First-principles data

- GaAs (F-43m) with Cd on 3.12% of the Ga sites (6.9×10²⁰ cm⁻³), periodic array of neutral dopants, at the undoped r2SCAN lattice, no spin-orbit coupling: r²SCAN (remark: not checked against measurements) number of free holes per dopant 1
- germanium (space group Fd-3m) substitutionally doped with aluminum to 2.0×10²⁰ atoms/cm³ (0.463 atomic percent), periodic array of neutral dopants, at the undoped r2SCAN lattice, no spin-orbit coupling, conduction band edge taken at L: TASK on r2SCAN geometries (remark: not checked against measurements) number of free holes per dopant 1